Simulation summary

Crystal & Symmetry & System & Theory & Result \\
\hline
rutile GeO2 & P42/mnm & +1% uniaxial strain along [001] & rigid-ion Morse (force field) & strain energy 1.334 meV per atom; tension-positive uniaxial stress 4.503 GPa \\
orthorhombic AuNi$_2$In & F222 & - & vdW-DF-cx & electronic density of states near the Fermi level (within about 0.4 eV) 0.886 states/eV per atom \\
tetragonal Cu$_2$HgSiS$_4$ & I-42m & - & r2SCAN meta-GGA & directional harmonic mean hole mass ⟨1/m$_h$*⟩⁻¹ 0.462 m_0 \\
cubic MgZr$_3$P & Pm-3m & - & r2SCAN meta-GGA & lowest zone-center optical phonon frequency (negative if imaginary) 60.68 cm^-1 \\